At the DFT-r2SCAN level, Ta$_6$InBi in #200 shows a formation energy of 0.14 eV per atom.
According to DFT-r2SCAN, Ti$_4$NiAl$_5$ in #123 has a formation energy of -0.51 eV per atom.
At the DFT-PBEsol level, MgCu5S3Te3 in P3m1 shows a formation energy of -0.19 eV per atom.
According to DFT-r2SCAN, Hf$_3$Ta$_2$C$_3$N$_2$ in #139 has a formation energy of -1.29 eV per atom.
At the DFT-HSE06 level, Ni$_2$CuAl$_5$ in #44 shows a formation energy of -0.27 eV per atom.
At the DFT-r2SCAN level, VFeCoPt in Pmmm (remark: doubtful) shows a formation energy of -0.33 eV per atom.
According to MACE-MPA-0 (machine-learned potential), Ni2PtSi in Pmma (remark: doubtful: the cell's symmetry or starting geometry may have kept it from a lower structure) has a formation energy of -0.37 eV per atom.
At the DFT-r2SCAN level, InPS in #12 (remark: doubtful: it includes the strain energy of another functional's geometry) shows a formation energy of -0.37 eV per atom.
According to MS1, Sn$_3$S$_3$Se$_2$Te in #156 (remark: doubtful: it includes the strain energy of another functional's geometry) has a formation energy of -0.28 eV per atom.
At the DFT-HSE06 level, Pd$_3$Al$_2$Sn$_3$ in #166 shows a formation energy of -0.32 eV per atom.
At the DFT-PBEsol level, orthorhombic Cd4SSeTe2 in Cmmm shows a formation energy of -0.32 eV per atom.
At the DFT-r2SCAN level, KCu$_4$As$_3$ in #123 shows a formation energy of -0.16 eV per atom.
At the OFR2 level, NbTa$_2$VC$_3$ in #160 (remark: doubtful: it includes the strain energy of another functional's geometry) shows a formation energy of -0.61 eV per atom.
According to DFT-r2SCAN, LaIrIn$_2$ in #63 has a formation energy of -0.62 eV per atom.
At the DFT-r2SCAN level, Sr$_2$NiF$_6$ in #164 shows a formation energy of -3.53 eV per atom.
According to DFT (LDA), silicon monoselenide (SiSe) in #186 has a formation energy of 0.22 eV per atom.
According to DFT-r2SCAN, RhNiPt$_2$Al$_4$ in #44 has a formation energy of -0.94 eV per atom.
According to optB88-vdW, RuTeCl in #2 (ordering with P-1 symmetry, 62% of pairs unlike) (remark: doubtful: it includes the strain energy of another functional's geometry) has a formation energy of -0.28 eV per atom.
At the vdW-DF-cx level, TaIrCoCu in #216 shows a formation energy of -0.26 eV per atom.
At the MACE-MPA-0 (machine-learned potential) level, PdPbBr6 in R-3m (remark: doubtful: it includes the strain energy of another functional's geometry) shows a formation energy of -0.62 eV per atom.
According to mBEEF, C$_{10}$H$_6$Cl$_2$N$_2$O$_4$ in #2 (remark: doubtful: it includes the strain energy of another functional's geometry) has a formation energy of -0.34 eV per atom.
According to DFT-HSE06, PtCoNi$_2$Al$_4$ in #38 (remark: doubtful: it includes the strain energy of another functional's geometry) has a formation energy of -0.81 eV per atom.
At the DFT-PBEsol level, VNi3Se4 in P-42m shows a formation energy of -0.36 eV per atom.
According to RPA@r²SCAN, KNa2VO4 in I-42m has a formation energy of -2.30 eV per atom.
According to MACE-MPA-0 (machine-learned potential), Ag$_7$AuAl$_2$Sb in #8 has a formation energy of -0.06 eV per atom.
According to BLYP, Mg$_4$Zn$_3$O$_7$ in #166 (ordering with R-3m symmetry, 14% of pairs unlike) has a formation energy of -2.30 eV per atom.
According to DFT-PBE, Hf$_3$CrMn$_2$Si$_6$ in #71 has a formation energy of -0.64 eV per atom.
At the r²SCAN+rVV10 level, NbNi2 in I4/mmm shows a formation energy of -0.23 eV per atom.
According to r²SCAN+D3(BJ), antimony(V) chloride (SbCl$_5$) in #14 has a formation energy of -0.89 eV per atom.
According to MACE-MPA-0 (machine-learned potential), Rh$_4$PdNi in #38 has a formation energy of 0.07 eV per atom.
According to SevenNet-l3i5+D3(BJ) (machine-learned potential), C22H2F10O2S3 in P-1 has a formation energy of -0.50 eV per atom.
According to DFT-HSE06, Li$_2$MgTiS$_4$ in #82 has a formation energy of -1.45 eV per atom.